Computed values

Crystal, Theory, Remark, Result
orthorhombic Rb2PtS2 (001)/orthorhombic YCrO3 (001) heterointerface, r2SCAN+rVV10 with HSE06 band edges, -, valence band offset of Rb2PtS2 with respect to YCrO3 2.32 eV; conduction band offset of Rb2PtS2 with respect to YCrO3 0.293 eV
a-HfO2 with a Re3Zr metal gate, r2SCAN, a learned potential made the glass; this method failed a lab check: effective work function on HfO₂, effective work function 3.72 eV
chalcopyrite-type ZnSnSb2 (110)/cubic InAs (110) interface, r2SCAN+rVV10, -, work of separation 1.33 J m⁻²; shortest interfacial contact distance 2.41 Å; interface dipole -0.00214 eV
Ir(111) on TiO2(101) (rutile structure), r2SCAN+rVV10, -, equilibrium interface separation deq 1.75 Å